r2SCAN predicts that CaCrIrO₆ (calcium chromium iridium oxide) (P3̄1c) has a slowest magnon speed of 5.7 km s⁻¹. r2SCAN gives Cr₂RhB₂ (chromium rhodium boride) (Immm) a slowest magnon speed of 64 km s⁻¹. r2SCAN predicts that Sr₂CoRhO₅ (strontium cobalt rhodium oxide) (Cmc2₁) has a slowest magnon speed of 0.82 km s⁻¹. r2SCAN gives LiGaV₄O₈ (lithium gallium vanadium oxide) (I4̄) a slowest magnon speed of 12 km s⁻¹. r2SCAN predicts that KLiMnO2 (C2/m) has a slowest magnon speed of 0.87 km s⁻¹. r2SCAN predicts that LiVO2 (C2/m) has a slowest magnon speed of 3.7 km s⁻¹. r2SCAN predicts that Sr₂CoInO₅ (strontium cobalt indium oxide) (Cmc2₁) has a slowest magnon speed of 0.45 km s⁻¹. r2SCAN gives KNaMnO₂ (potassium sodium manganese oxide) (Cccm) a slowest magnon speed of 3.8 km s⁻¹.